DFT results

Formula & Method & Remark & Reaction energy (each species adsorbed separately) [eV] \\
\hline
decomposition of surface-bound MoOBr to surface-bound MoBr and oxygen adatom on Mo(321) & r²SCAN+rVV10//rev-vdW-DF2 & this method puts whole depositions too far uphill & -0.19 \\